DFT results

According to HSE06, Cl$_6$LiTl$_3$ (space group P2$_1$/c, no. 14) has a theoretical electronic band gap of 2.5 eV.
According to HSE06, Cu$_3$HoO$_8$Pb$_2$Sr$_2$ (space group P2$_1$/c, no. 14) (remark: 4f levels left out) has a theoretical electronic band gap of 2.4 eV.
According to r2SCAN, GaNTaTi (space group P$\bar{6}$m2, no. 187) has a theoretical electronic band gap of 0.0 eV.
At the HSE06 level, Ac$_2$N$_2$NpTe$_2$ (space group C2/m, no. 12) shows a theoretical electronic band gap of 1.0 eV.
According to r2SCAN, Ca2N2F (space group C2/c) has a theoretical electronic band gap of 0.0 eV.
According to HSE06, INaO$_6$Sr$_2$ (space group P2$_1$/c, no. 14) has a theoretical electronic band gap of 4.7 eV.
According to HSE06, Ag$_2$P$_7$ (space group C2/m, no. 12) has a theoretical electronic band gap of 1.6 eV.
At the r²SCAN+rVV10 level, Cd$_2$S$_4$Si (space group I$\bar{4}$2m, no. 121) shows a theoretical electronic band gap of 2.6 eV.
According to r2SCAN, Ag$_6$Ca$_2$Ga (space group R$\bar{3}$m, no. 166) has a theoretical electronic band gap of 0.0 eV.
According to HSE06, K$_2$LiS$_4$Sb (space group I$\bar{4}$2m, no. 121) has a theoretical electronic band gap of 3.5 eV.
At the HSE06 level, RbNaB2Br8 (space group R-3) shows a theoretical electronic band gap of 5.9 eV.
Experimentally, ZnGeP2 (chalcopyrite, I-42d) has a band gap of 2.2 eV (298 K). At the HSE06 level, ZnGeP2 (space group P-4m2) shows a theoretical electronic band gap of 0.9 eV.
At the r2SCAN level, Pd$_3$Sb$_4$ScSr$_2$ (space group P$\bar{4}$m2, no. 115) shows a theoretical electronic band gap of 0.0 eV.
According to r²SCAN+U, CeSc(BO3)2 (space group R-3) has a theoretical electronic band gap of 2.1 eV.
According to r²SCAN+rVV10, C5H13ClN2O2S (space group P21/m) has a theoretical electronic band gap of 5.9 eV.
According to r²SCAN+rVV10, Ca$_2$Cl$_9$Rb$_3$Sn (space group P$\bar{3}$m1, no. 164) has a theoretical electronic band gap of 4.1 eV.